Calculated properties

formula	space group	system	theory	result
Bi1 Sb3 Se1 Te5	Pm, monoclinic	constrained to the InSb3SeTe5 lattice	r2SCAN+D3(BJ)	lowest optical phonon frequency at Γ (imaginary shown as negative) 38.20 cm-1
ordered PbS0.6Se0.4	R-3m, rhombohedral	uniaxially strained by -3% along [0001]	GGA-PBEsol	lowest optical phonon frequency at Γ (imaginary shown as negative) 33.29 cm-1
F6 Rb1 Sc1 Sn1	P1, triclinic	-	GGA-PBEsol	lowest optical phonon frequency at Γ (imaginary shown as negative) 22.21 cm-1; average high-frequency dielectric constant 2.526; directionally averaged long-wavelength refractive index 1.589
MgCu2HfTe4	I-42m	-	r²SCAN	lowest optical phonon frequency at Γ (imaginary shown as negative) 45.88 cm-1
Bi1 Sc2 Se1	R-3m, rhombohedral	-	r²SCAN	lowest optical phonon frequency at Γ (imaginary shown as negative) 119.4 cm-1
ordered In0.75Ga0.25As	Pmm2, orthorhombic	-	r²SCAN	lowest optical phonon frequency at Γ (imaginary shown as negative) 51.43 cm-1
ZrNb2Si2C5	P3m1	-	GGA-PBEsol	lowest optical phonon frequency at Γ (imaginary shown as negative) 27.02 cm-1
As1 Ga1 In3 P3	Cm, monoclinic	+2.4% (001) biaxial strain	GGA-PBEsol	lowest optical phonon frequency at Γ (imaginary shown as negative) 51.01 cm-1
Mo1 Zr5	C2/m, monoclinic	-1.2% (001) biaxial strain	r²SCAN	lowest optical phonon frequency at Γ (imaginary shown as negative) -29.28 cm-1
P1 Si1 Ta1	P4/nmm, tetragonal	-	MACE-MPA-0 (machine-learned potential)	lowest optical phonon frequency at Γ (imaginary shown as negative) 88.38 cm-1
Ga2 In2 Y1	I4/mmm, tetragonal	-	r²SCAN	lowest optical phonon frequency at Γ (imaginary shown as negative) -48.97 cm-1
Al1 As1 In1 P1	Pmm2, orthorhombic	-	HSE	lowest optical phonon frequency at Γ (imaginary shown as negative) 51.88 cm-1